Computed values

monoclinic Co-Ag-Cu compound Co6AgCu (C2/m, #12), substitutional iron impurity at the cobalt site (Fe_Co) (next to 2 Ag, 8 Co and 2 Cu), 1 in 24 by PET-OMat-S (machine-learned potential) -> energy of substitution -0.1 eV